{"compound": "Li2BaPbO4", "space_group": "I-42m", "method": "r2SCAN meta-GGA", "calculated density [g/cm³]": 6.03, "cohesive energy E_c [eV atom⁻¹]": 4.30}
{"compound": "triclinic I2 Zr1", "space_group": "P-1", "method": "r²SCAN+D3", "calculated density [g/cm³]": 5.83, "energy relative to the most stable decomposition products [meV atom⁻¹]": 58}
{"compound": "trigonal Al1 Rh1 Te1", "space_group": "P-3m1", "system": "spin-unpolarized", "method": "r²SCAN+rVV10", "calculated density [g/cm³]": 6.48, "cohesive energy E_c [eV atom⁻¹]": 4.34, "density of states at the Fermi energy [per eV per atom]": 0.883}
{"compound": "cubic Ca3 Cd1 S4", "space_group": "Pm-3m", "method": "r²SCAN+rVV10", "calculated density [g/cm³]": 3.38, "energy relative to the most stable decomposition products [meV atom⁻¹]": 29, "cohesive energy E_c [eV atom⁻¹]": 4.57}